Formula, Space group, Method, Result, observed
YHf2N3, P-3m1, r²SCAN, density 10.87 g/cm³; energy above competing phases 16 meV/atom; cohesive energy 7.14 eV/atom; states at Fermi level 0.25 per eV per atom, -
DySCl, P21/c, r2SCAN+rVV10, density 5.29 g/cm³; energy above competing phases -2 meV/atom, -
MgCd2ZnTe4, I-4, r2SCAN+rVV10, density 5.26 g/cm³; energy above competing phases 8 meV/atom; cohesive energy 2.66 eV/atom, -
Sr4Hf3TiO12, P-1, r²SCAN, density 7.07 g/cm³; energy above competing phases 12 meV/atom; cohesive energy 6.84 eV/atom, -
magnesium thiogallate, P-3m1, r2SCAN+rVV10, density 3.36 g/cm³; energy above competing phases 8 meV/atom; cohesive energy 3.96 eV/atom, -
Ta3Se2S4, C2/m, r2SCAN+rVV10, density 7.47 g/cm³; energy above competing phases 24 meV/atom; cohesive energy 5.85 eV/atom; states at Fermi level 0.35 per eV per atom, -
Hf3Zn3N, Fd-3m, r²SCAN, density 11.63 g/cm³; energy above competing phases -33 meV/atom; cohesive energy 4.84 eV/atom; states at Fermi level 0.46 per eV per atom, -
Sc2Si, Pnma, r²SCAN, density 3.19 g/cm³; energy above competing phases 58 meV/atom; cohesive energy 4.90 eV/atom; states at Fermi level 0.45 per eV per atom, -
BaPdSi2, Pmmn, r²SCAN, density 5.45 g/cm³; energy above competing phases 20 meV/atom; cohesive energy 4.50 eV/atom; states at Fermi level 0.34 per eV per atom, -
LaAu3Si2, C2/m, r²SCAN, density 11.02 g/cm³; energy above competing phases 39 meV/atom; cohesive energy 4.46 eV/atom; states at Fermi level 0.33 per eV per atom, -
Al2CS, P-3m1, optB86b-vdW, density 2.62 g/cm³; energy above competing phases -27 meV/atom, -
La5IrSe4, I4/mmm, r2SCAN+rVV10, density 7.15 g/cm³; energy above competing phases 22 meV/atom; cohesive energy 5.90 eV/atom; states at Fermi level 0.59 per eV per atom, -
TiNi4P2, P42/mnm, r²SCAN, density 7.09 g/cm³; energy above competing phases 15 meV/atom; cohesive energy 5.02 eV/atom; states at Fermi level 0.73 per eV per atom, -
rock-salt yttrium nitride, Fm-3m, r²SCAN, density 5.83 g/cm³; energy above competing phases -332 meV/atom, "density = 5.9 g/cm³ (cubic, theoretical (fully dense) density)"
TiNb2C2, C2/c, r²SCAN, density 6.64 g/cm³; energy above competing phases 52 meV/atom; cohesive energy 7.24 eV/atom; states at Fermi level 0.66 per eV per atom, -
MgIn2O4, Imma, r2SCAN+rVV10, density 6.07 g/cm³; energy above competing phases 38 meV/atom; cohesive energy 4.83 eV/atom, -
CaNdCoO4, I4mm, r2SCAN+U, density 6.18 g/cm³; energy above competing phases 17 meV/atom, -
Ba2ScO4, I4/mmm, r²SCAN, density 5.48 g/cm³; energy above competing phases 57 meV/atom; cohesive energy 5.78 eV/atom; states at Fermi level 0.62 per eV per atom, -
Ti2CdN, P63/mmc, r²SCAN, density 6.47 g/cm³; energy above competing phases -16 meV/atom; cohesive energy 4.92 eV/atom; states at Fermi level 0.48 per eV per atom, -
Mg2ZnSe2S, Cmc21, r²SCAN, density 3.53 g/cm³; energy above competing phases 30 meV/atom; cohesive energy 3.45 eV/atom, -
Be2Ge2Sb3P, C2, r²SCAN, density 5.01 g/cm³; energy above competing phases 53 meV/atom; cohesive energy 3.35 eV/atom, -
Li2TiCl6, P-31m, r2SCAN+rVV10, density 2.41 g/cm³; energy above competing phases -3 meV/atom; cohesive energy 3.78 eV/atom, -
TiW2, Fmmm, r²SCAN, density 14.38 g/cm³; energy above competing phases 64 meV/atom; cohesive energy 6.88 eV/atom; states at Fermi level 0.84 per eV per atom, -
scandium phosphate, C2221, r²SCAN, density 1.80 g/cm³; energy above competing phases 154 meV/atom; cohesive energy 6.12 eV/atom, "ScPO4 (tetragonal, I41/amd): density = 3.7 g/cm³"